DFT results

| Compound | System | Functional | Remark | Result |
|---|---|---|---|---|
| clean (100) surface of TiN | reaction Mn(EtCp)2 → Mn(EtCp)* + EtCp* (Mn(EtCp)2 = bis(ethylcyclopentadienyl)manganese), surface cell area 1.16 nm², p = 10 Pa | transition-state theory on optB88-vdW//r²SCAN+rVV10 | r2SCAN+rVV10 missed its lab check on sticking probabilities; a higher saddle may lie on the way; a lower path may exist; a structure isn't fully relaxed; crowded by its periodic images; the adsorbed molecule has a nearly broken bond; the gas's spin state is unsure | log10 of the forward turnover frequency in s⁻¹ at 250 °C, neglecting the reverse reaction 4.2 |
| bare W(110) surface | reaction HfCl4 → HfCl3* + Cl* at a full inhibitor layer of acetone (bound by acetone → C3H5O* + ½ H2; 4.7 per nm²), less one molecule per cell,, surface cell area 1.48 nm², p = 10 Pa | transition-state theory on rev-vdW-DF2//r²SCAN+rVV10 | not checked against measurements; a lower path may exist; from a constrained structure, not a true saddle; no saddle was found; with estimated vibrations | log10 of the forward turnover frequency in s⁻¹ at 250 °C, neglecting the reverse reaction 2.1 |
| bare Si-Co-Si-terminated CoSi2(111) surface | reaction MoCl5 → MoCl4* + Cl* at a full inhibitor layer of (dimethylamino)trimethylsilane (bound by SiMe3(NMe2) → SiC5H14N* + H*; 2.7 per nm²), less one molecule per cell,, surface cell area 1.10 nm², p = 10 Pa | transition-state theory on r²SCAN+rVV10 | not checked against measurements; from a constrained structure, not a true saddle; the adsorbed precursor is ionized, so this holds only at about one per cell; with estimated vibrations | log10 of the forward turnover frequency in s⁻¹ at 400 °C, neglecting the reverse reaction 4.1 |
| disordered RuO2 on Ru(0001) with an OH density of 3.8 nm⁻² (ruthenium native-oxide model) | reaction O-H* + Hf(NEtMe)4 → O-Hf(NEtMe)3* + HNEtMe (Hf(NEtMe)4 = tetrakis(ethylmethylamido)hafnium), surface cell area 1.57 nm², p = 10 Pa | transition-state theory on rev-vdW-DF2//r²SCAN+rVV10 | this method missed its lab check on sticking probabilities; a lower path may exist; a lower, reacted state exists; a structure isn't fully relaxed; assumes that the by-product leaves before the product settles; includes a change of the surface's moments; includes a rearrangement of the surface; its electronic state is in doubt; one patch of a glass that a learned potential made; with estimated vibrations | log10 of the forward turnover frequency in s⁻¹ at 250 °C, neglecting the reverse reaction 4.1 |
| Si(100)-(2×1), with one H on each dimer atom, carrying the product of Si-H* + MoO2Cl2 → Si-MoO2Cl* + HCl (with one of its O inserted into a bond of the surface) | reaction MoOCl(μ-O)* + H2 → MoHCl(OH)(μ-O)*, surface cell area 1.18 nm², p = 10 Pa | transition-state theory on HSE06-D3(BJ)//r²SCAN+rVV10 | not checked against measurements; a barrierless path may exist; a spin crossing wasn't calculated; a structure isn't fully relaxed; its electronic state is in doubt; the path was followed in a higher electronic state; the precursor's own reaction is doubtful | log10 of the forward turnover frequency in s⁻¹ at 250 °C, neglecting the reverse reaction -5.5 |
| bare Ru(0001) surface | reaction SiC2H5Cl2* → SiCH3Cl* + CH2* + Cl* at a full inhibitor layer of dichlorodimethylsilane (bound by SiMe2Cl2 → SiC2H5Cl2* + ½ H2; 2.5 per nm²), supercell area of 1.57 nm² | transition-state theory on r²SCAN+rVV10 | this method missed its lab check on layers' densities and losses; for a layer that isn't crowded; no saddle was found; some of the layer's molecules broke further as it was packed; with estimated vibrations | log10 of the forward turnover frequency in s⁻¹ at 250 °C, neglecting the reverse reaction 13.0 |